First-principles data

Formula	Space group	Method	Remark	Result
Ba2RuPbO6	P4/mmm	PBE	doubtful	density of states N(E) averaged over approximately E_F ± 0.2 eV 0.150 states/eV per atom; spin polarisation of the electronic states near the Fermi level -13.24 %; largest atomic spin magnetic moment 1.998 μB
AgCu2Sn	Pmm2	PET-OMat-S (machine-learned potential)	-	E_form 0.05 eV per atom